Computed values

Compound; Case; Method; Result
gaseous Si(OH)2⁺; doublet, cation of: dihydroxosilicon; ωB97X-D3(BJ); "center–ligand internuclear distance R(Si–O) 1.576 angstrom; θ_O-Si-O 115 deg"
second transition state in the aqueous cleavage of the Si-O bond of Si(OSiH3)F2-OSiH3 (a cluster model of SiO2) by water (helped by ethylenediamine); "3 further explicit waters, etchant at 1 mol/L, associative path; at this point: 2 H transfers"; B3LYP-D4/C-PCM; "Si-O bond distance (bond to the leaving group) 1.657 angstrom; magnitude of the imaginary wavenumber 975 1/cm"
first intermediate in the aqueous cleavage of the Si-O bond of SiF3-OSiH3 (a cluster model of SiO2) by HF with acetic acid; "3 further explicit waters, etchant at 1 mol/L, its parts already together, associative path; at this point: adduct"; B3LYP-D4/C-PCM; Si-O bond distance (bond to the leaving group) 1.643 angstrom
third transition state in the aqueous cleavage of the Si-O bond of Si(OSiH3)(OH)2-OSiH3 (a cluster model of SiO2) by H2O2 (keeping its O-O bond); "3 further explicit waters, etchant at 1 mol/L, associative path; at this point: Si-O breaks"; B3LYP-D4/C-PCM; "Si-O bond distance (bond to the leaving group) 2.218 angstrom; magnitude of the imaginary wavenumber 113 1/cm"
second TS of NH₃-promoted hydrolytic Si–O bond scission in aqueous Si(OSiH₃)(OH)₂-OSiH₃ (a molecular model of SiO₂); "3 further explicit waters, etchant at 1 mol/L, associative path; at this point: Si-O breaks"; B3LYP-D4/C-PCM; "Si-O bond distance (bond to the leaving group) 2.341 angstrom; magnitude of the imaginary wavenumber 198 1/cm"
the second transition state in the aqueous cleavage of the Si-O bond of Si(OSiH3)2F-OSiH3 (a cluster model of SiO2) by F⁻; "3 further explicit waters, etchant at 1 mol/L, associative path; at this point: Si-O forms"; B3LYP-D4/C-PCM; "Si-O bond distance (bond to the leaving group) 1.673 angstrom; magnitude of the imaginary wavenumber 45 1/cm; bond-forming Si–O distance 2.770 angstrom; angle between the forming bond and the leaving-group bond 176 deg"
first intermediate in the aqueous cleavage of the Si-O bond of Si(OH)3-OHf(OH)3 (a cluster model of a silicate of Hf) by HF; "3 further explicit waters, etchant at 1 mol/L, associative path; at this point: adduct"; B3LYP-D4/C-PCM; "Si-O bond distance (bond to the leaving group) 1.642 angstrom; new Si–F bond length 1.811 angstrom; ∠(new ligand–central atom–leaving group) 91 deg"
SiO₂ model cluster Si(OSiH₃)₂(OH)-OH at the first transition state of its silicon–oxygen bond cleavage by H₃PO₄ in aqueous medium; "3 further explicit waters, etchant at 1 mol/L, associative path; at this point: Si-O forms"; B3LYP-D4/C-PCM; "Si-O bond distance (bond to the leaving group) 1.673 angstrom; magnitude of the imaginary wavenumber 106 1/cm; bond-forming Si–O distance 2.254 angstrom; angle between the forming bond and the leaving-group bond 80 deg"
third transition state in the aqueous cleavage of the Si-O bond of SiF3-OSi(OH)3 (a cluster model of SiO2) by water (helped by NH4⁺); "3 further explicit waters, etchant at 1 mol/L, associative path; at this point: H transfer"; B3LYP-D4/C-PCM; "Si-O bond distance (bond to the leaving group) 1.833 angstrom; magnitude of the imaginary wavenumber 331 1/cm"
second TS of HF-promoted hydrolytic Si–O bond scission in aqueous Si(OSiH₃)₂(OH)-OSiH₃ (a molecular model of SiO₂); "3 further explicit waters, etchant at 1 mol/L, associative path; at this point: Si-O breaks and 2 H transfers"; B3LYP-D4/C-PCM; "Si-O bond distance (bond to the leaving group) 1.874 angstrom; magnitude of the imaginary wavenumber 479 1/cm"
first intermediate in the aqueous cleavage of the Si-O bond of Si(CH3)(OH)2-OSiH3 (a cluster model of a low-k organosilicate) by two HF; "3 further explicit waters, etchant at 1 mol/L, its parts already together, associative path; at this point: adduct"; B3LYP-D4/C-PCM; "Si-O bond distance (bond to the leaving group) 1.834 angstrom; new Si–F bond length 1.742 angstrom; ∠(new ligand–central atom–leaving group) 173 deg"
product complex of the gas-phase reaction Si(OCH3)3(CH2CH2CH3) + Si(OH)(NH2)3 → Si(NH2)3(OSi(OCH3)2(CH2CH2CH3)) + CH3OH; "singlet; second reactant: a molecular model of a silanol on nitride; surface modeled: silicon nitride"; ωB97X-D3(BJ); "silicon–oxygen distance for the bond that the reaction cleaves 4.28 angstrom; silicon-oxygen bond order from Mayer analysis for the bond that the reaction breaks 0.00; hydrogen–oxygen distance for the bond that the reaction cleaves 3.45 angstrom; hydrogen-oxygen bond order from Mayer analysis for the bond that the reaction breaks 0.00; Si–O distance (bond formed in the reaction) 1.62 angstrom; Mayer bond index of the Si-O bond that the reaction creates 1.17"
the transition state in the aqueous cleavage of the Si-O bond of Si(CH3)2(OH)-OSi(OH)3 (a cluster model of a low-k organosilicate) by HF2⁻; "3 further explicit waters, etchant at 1 mol/L, direct path with no adduct; at this point: Si-F forms, Si-O breaks and H transfer"; B3LYP-D4/C-PCM; "Si-O bond distance (bond to the leaving group) 1.753 angstrom; magnitude of the imaginary wavenumber 155 1/cm; bond-forming Si–F distance 2.373 angstrom; angle between the forming bond and the leaving-group bond 169 deg"
fourth transition state in the aqueous cleavage of the Si-O bond of SiF3-OGe(OH)3 (a cluster model of SiGe's oxide) by H3PO4; "3 further explicit waters, etchant at 1 mol/L, associative path; at this point: H transfer"; B3LYP-D4/C-PCM; "Si-O bond distance (bond to the leaving group) 1.929 angstrom; magnitude of the imaginary wavenumber 483 1/cm"
1st intermediate of aq. Si-O cleavage by H₂SO₄ (Si(OH)₂F-OSi(OH)₃, cluster model for SiO₂); "3 further explicit waters, etchant at 1 mol/L, its parts already together, associative path; at this point: adduct"; B3LYP-D4/C-PCM; Si-O bond distance (bond to the leaving group) 1.654 angstrom
the third intermediate in the aqueous cleavage of the Si-O bond of SiF3-OSiH3 (a cluster model of SiO2) by HF; "3 further explicit waters, etchant at 1 mol/L, associative path; at this point: adduct"; B3LYP-D4/C-PCM; Si-O bond distance (bond to the leaving group) 1.896 angstrom
the second transition state in the aqueous cleavage of the Si-O bond of Si(OSiH3)2(CH3)-OSiH3 (a cluster model of a low-k organosilicate) by water (helped by H2PO4⁻); "3 further explicit waters, etchant at 1 mol/L, associative path; at this point: H transfer"; B3LYP-D4/C-PCM; "Si-O bond distance (bond to the leaving group) 1.820 angstrom; magnitude of the imaginary wavenumber 609 1/cm"
gaseous Si(O)H; name: hydridooxosilicon; ωB97X-D3(BJ); "R_Si–O 1.522 angstrom; R_Si–H 1.523 angstrom; ∠H–Si–O 119 deg"
first-order saddle point on the gas-phase potential energy surface for Si(OCH₃)₃(CH₂CH₂CH₃) + SiF(OH)(OSiH₃)₂ → Si(OCH₃)₂(CH₂CH₂CH₃)(OSiF(OSiH₃)₂) + CH₃OH; "singlet path; second reactant: a molecular model of a silanol beside a fluoride; surface modeled: silica"; ωB97X-D3(BJ); "bond-breaking Si···O distance 1.81 angstrom; Mayer bond index of the breaking Si···O bond 0.80; bond-breaking H···O distance 1.27 angstrom; Mayer bond index of the breaking H···O bond 0.35; r(Si–O) for the bond being formed 1.97 angstrom; Mayer bond order of the incipient Si···O bond 0.63"
initial intermediate in aqueous-phase Si–O bond breaking by HF₂⁻ in the Si(OH)₂F–OSi(OH)₃ cluster model of SiO₂; "3 further explicit waters, etchant at 1 mol/L, associative path; at this point: adduct"; B3LYP-D4/C-PCM; Si-O bond distance (bond to the leaving group) 1.664 angstrom
the transition state of the gas-phase reaction Si(CH3)3(OCH3) + SiH3NHSiH3 → Si(CH3)3(N(SiH3)2) + CH3OH; "singlet path; second reactant: a molecular model of an imide bridge; surface modeled: silicon nitride"; ωB97X-D3(BJ); "bond-breaking Si···O distance 2.02 angstrom; Mayer bond index of the breaking Si···O bond 0.56; bond-breaking H···N distance 1.18 angstrom; Mayer bond index of the breaking H···N bond 0.54; r(Si–N) for the bond being formed 1.95 angstrom; Mayer bond order of the incipient Si···N bond 0.68"
intermediate in the aqueous cleavage of the Si-O bond of Si(OH)3-OB(OH)2 (a cluster model of borosilicate glass) by OH⁻; "3 further explicit waters, etchant at 1 mol/L, associative path; at this point: adduct"; B3LYP-D4/C-PCM; Si-O bond distance (bond to the leaving group) 1.679 angstrom
the first transition state in the aqueous cleavage of the Si-O bond of SiF-O at a corner of the cube Si8O12, whose other corners bear H (a cluster model of SiO2) by H3PO4; "3 further explicit waters, etchant at 1 mol/L, associative path; at this point: Si-O forms"; B3LYP-D4/C-PCM; "Si-O bond distance (bond to the leaving group) 1.625 angstrom; magnitude of the imaginary wavenumber 113 1/cm; bond-forming Si–O distance 2.189 angstrom; angle between the forming bond and the leaving-group bond 82 deg"
intermediate in the aqueous cleavage of the Si-O bond of Si(OH)3-OZr(OH)3 (a cluster model of a silicate of Zr) by water; "3 further explicit waters, in pure water, associative path; at this point: adduct"; B3LYP-D4/C-PCM; Si-O bond distance (bond to the leaving group) 1.868 angstrom
TS2 (aqueous Si–O cleavage by H₂F₃⁻, SiF₃-OSi(OH)₃ cluster model of SiO₂); "3 further explicit waters, etchant at 1 mol/L, associative path; at this point: Si-F forms and H transfer"; B3LYP-D4/C-PCM; "Si-O bond distance (bond to the leaving group) 1.709 angstrom; magnitude of the imaginary wavenumber 70 1/cm; bond-forming Si–F distance 2.567 angstrom; angle between the forming bond and the leaving-group bond 79 deg"
first intermediate in the aqueous cleavage of the Si-O bond of SiF3-OSi(OSiH3)3 (a cluster model of SiO2) by water; "3 further explicit waters, in pure water, associative path; at this point: adduct"; B3LYP-D4/C-PCM; Si-O bond distance (bond to the leaving group) 1.641 angstrom
first transition state in the aqueous cleavage of the Si-O bond of Si(OH)F2-OH by acid hydrolysis with H3O⁺; "3 further explicit waters, etchant at 1 mol/L, associative path; at this point: Si-O forms"; B3LYP-D4/C-PCM; "Si-O bond distance (bond to the leaving group) 1.641 angstrom; magnitude of the imaginary wavenumber 57 1/cm; bond-forming Si–O distance 2.403 angstrom; angle between the forming bond and the leaving-group bond 81 deg"
intermediate in the aqueous cleavage of the Si-O bond of Si(CH3)3-OSi(OH)3 (a cluster model of a silylated oxide or low-k film) by OH⁻ with N(CH3)4⁺; "3 further explicit waters, etchant at 1 mol/L, its parts already together, associative path; at this point: adduct"; B3LYP-D4/C-PCM; Si-O bond distance (bond to the leaving group) 1.948 angstrom
second TS in the aqueous Si-O bond-breaking reaction between H₂SO₄ and the Si(OSiH₃)₃-OH cluster model of SiO₂; "3 further explicit waters, etchant at 1 mol/L, its parts already together, associative path; at this point: Si-O breaks and H transfer"; B3LYP-D4/C-PCM; "Si-O bond distance (bond to the leaving group) 2.206 angstrom; magnitude of the imaginary wavenumber 85 1/cm"
first intermediate in the aqueous cleavage of the Si-O bond of Si(OSiH3)F2-OSiH3 (a cluster model of SiO2) by water; "3 further explicit waters, in pure water, associative path; at this point: adduct"; B3LYP-D4/C-PCM; Si-O bond distance (bond to the leaving group) 1.644 angstrom
the first transition state in the aqueous cleavage of the Si-O bond of Si(OH)3-OSn(OH)3 (a cluster model of a silicate of Sn) by water; "3 further explicit waters, in pure water, associative path; at this point: Si-O forms and H transfer"; B3LYP-D4/C-PCM; "Si-O bond distance (bond to the leaving group) 1.715 angstrom; magnitude of the imaginary wavenumber 555 1/cm; bond-forming Si–O distance 1.854 angstrom; angle between the forming bond and the leaving-group bond 85 deg"
first transition state in the aqueous cleavage of the Si-O bond of SiF3-OSi(OH)3 (a cluster model of SiO2) by acid hydrolysis with H3O⁺; "3 further explicit waters, etchant at 1 mol/L, associative path; at this point: Si-O forms"; B3LYP-D4/C-PCM; "Si-O bond distance (bond to the leaving group) 1.603 angstrom; magnitude of the imaginary wavenumber 141 1/cm; bond-forming Si–O distance 2.267 angstrom; angle between the forming bond and the leaving-group bond 82 deg"